First-principles data

[PET-OMAD-S (machine-learned potential)] Al₆CuLa₂Si₄ (R-3m, rhombohedral): bulk modulus = 76 GPa
[SevenNet-0 (machine-learned potential)] AgPdSc (Cmcm, orthorhombic): bulk modulus = 109 GPa
[PET-MAD-S 1.6 (machine-learned potential)] AlNb₅ (Cmmm, orthorhombic): bulk modulus = 143 GPa
[PET-OMAD-S (machine-learned potential)] In₄ScN₅ (Cm, monoclinic): bulk modulus = 133 GPa
[PET-MAD-S 1.6 (machine-learned potential)] Ga₄CuIr₃Sr₂ (P-4m2, tetragonal): bulk modulus = 104 GPa
[SevenNet-l3i5 (machine-learned potential)] Ti₂HfC₂ (R-3m, rhombohedral): bulk modulus = 167 GPa
[GGA-PBEsol] MgLa4Cu (P4/mmm): bulk modulus = 30 GPa
[GGA-PBEsol] Sr3Pd4Bi2Sb2 (P-3m1): bulk modulus = 64 GPa